Calculated properties

formula & space group & case & method & remark & result \\
\hline
Sc$_4$Os$_7$Ge$_6$ & Im$\bar{3}$m, #229 & neutral osmium-site vacancy (V$_{Os}$) (6-fold site), cell size N$_{atoms}$ = 34 & BEEF-vdW & - & electronic DOS in a window of about ±0.4 eV centered on the Fermi energy 0.688 states/eV per atom \\
Mn$_2$AuS$_4$ & Fd$\bar{3}$m, #227 & - & PBEsol & - & electronic DOS in a window of about ±0.4 eV centered on the Fermi energy 0.537 states/eV per atom; electron spin polarization in an energy window around E$_F$ -61.81 %; max. atomic spin moment m$_s$ 2.355 μB \\
MgLa$_2$Cu$_2$ & P4/mbm, #127 & - & PBEsol & - & electronic DOS in a window of about ±0.4 eV centered on the Fermi energy 0.902 states/eV per atom \\
TaNb$_{12}$Sb$_3$ & Pmmm, #47 & titanium atom occupying a niobium lattice site (Ti$_{Nb}$) (site 3 of 5), 4.17% Ti substitution & HISS & - & electronic DOS in a window of about ±0.4 eV centered on the Fermi energy 0.521 states/eV per atom \\
Ta$_4$MoSi$_3$C$_8$ & P3m1, #156 & neutral carbon-site vacancy (V$_{C}$) (site 1 of 8), cell size N$_{atoms}$ = 48 & HSE06 & - & electronic DOS in a window of about ±0.4 eV centered on the Fermi energy 0.345 states/eV per atom \\
Ta2MoPd & P4/mmm & - & r2SCAN & - & electronic DOS in a window of about ±0.4 eV centered on the Fermi energy 0.767 states/eV per atom \\
Nb2Pd9Bi & P4/mmm & - & r2SCAN+SOC & - & electronic DOS in a window of about ±0.4 eV centered on the Fermi energy 0.662 states/eV per atom \\
Mg$_2$LaSi$_2$ & P4/mmm, #123 & - & r2SCAN+SOC & - & electronic DOS in a window of about ±0.4 eV centered on the Fermi energy 0.316 states/eV per atom \\
V$_4$InC$_2$As & P$\bar{6}$m2, #187 & - & LDA & - & electronic DOS in a window of about ±0.4 eV centered on the Fermi energy 0.643 states/eV per atom \\
NbWMo$_2$Te$_8$ & P$\bar{6}$m2, #187 & bismuth atom occupying a tellurium lattice site (Bi$_{Te}$) (site 1 of 4), on 1 of 32 sublattice sites & r2SCAN & doubtful: the cells may differ in a second way, such as a distortion that only some of them made, so their differences needn't come from the stated change & electronic DOS in a window of about ±0.4 eV centered on the Fermi energy 0.364 states/eV per atom \\
Ti6CuSe2 & P-62m & - & HSE06 & - & electronic DOS in a window of about ±0.4 eV centered on the Fermi energy 0.408 states/eV per atom \\
ScGe2BiTe5 & R3m & Al substituting for Ge (site 1 of 2), 12.5% Al & LDA & - & electronic DOS in a window of about ±0.4 eV centered on the Fermi energy 0.350 states/eV per atom \\
Hf3Zr4TiN8 & Cm & neutral Hf-on-Zr antisite (site 1 of 4), 48-atom cell & LDA & - & electronic DOS in a window of about ±0.4 eV centered on the Fermi energy 0.335 states/eV per atom \\
TiCoAl & I4mm & - & r2SCAN & - & electronic DOS in a window of about ±0.4 eV centered on the Fermi energy 0.890 states/eV per atom \\
ZrSb & Cmcm, #63 & neutral zirconium-site vacancy (V$_{Zr}$) (10-fold site), cell size N$_{atoms}$ = 36 & PBEsol & - & electronic DOS in a window of about ±0.4 eV centered on the Fermi energy 0.666 states/eV per atom \\
Ca$_2$MgZn$_4$Al$_3$ & C222, #21 & nickel atom occupying an aluminum lattice site (Ni$_{Al}$) (5-fold site), on 1 of 9 sublattice sites & r2SCAN & - & electronic DOS in a window of about ±0.4 eV centered on the Fermi energy 0.460 states/eV per atom \\
Sc$_4$InBiO & P2$_1$/m, #11 & neutral scandium-site vacancy (V$_{Sc}$) (site 2 of 3), cell size N$_{atoms}$ = 28 & HSE06 & - & electronic DOS in a window of about ±0.4 eV centered on the Fermi energy 0.574 states/eV per atom \\
MgPb2Sn2S5 & R3m & - & PBEsol & - & electronic DOS in a window of about ±0.4 eV centered on the Fermi energy 0.050 states/eV per atom \\
HfZrC & P3m1, #156 & neutral zirconium-site vacancy (V$_{Zr}$), cell size N$_{atoms}$ = 27 & mBEEF & - & electronic DOS in a window of about ±0.4 eV centered on the Fermi energy 0.700 states/eV per atom \\
La$_2$Cu$_2$Ga & P4/mbm, #127 & zinc atom occupying a gallium lattice site (Zn$_{Ga}$), on 1 of 6 sublattice sites & r2SCAN & - & electronic DOS in a window of about ±0.4 eV centered on the Fermi energy 0.705 states/eV per atom \\
Hf$_9$In$_2$Ga$_{25}$ & I4/mmm, #139 & distant pair & LDA & - & electronic DOS in a window of about ±0.4 eV centered on the Fermi energy 0.276 states/eV per atom \\
Ti$_2$CoNiSi$_2$ & Pmc2$_1$, #26 & - & HSE06 & - & electronic DOS in a window of about ±0.4 eV centered on the Fermi energy 0.472 states/eV per atom \\
WP$_2$ & Cmc2$_1$, #36 & iron atom occupying a tungsten lattice site (Fe$_{W}$), on 1 of 12 sublattice sites & r2SCAN & - & electronic DOS in a window of about ±0.4 eV centered on the Fermi energy 0.188 states/eV per atom; electron spin polarization in an energy window around E$_F$ 13.82 %; total spin magnetic moment of the cell 1.805 μB; max. atomic spin moment m$_s$ 2.052 μB \\
1T-NbS$_2$ & - & - & HSE06 & - & electronic DOS in a window of about ±0.4 eV centered on the Fermi energy 0.454 states/eV per atom \\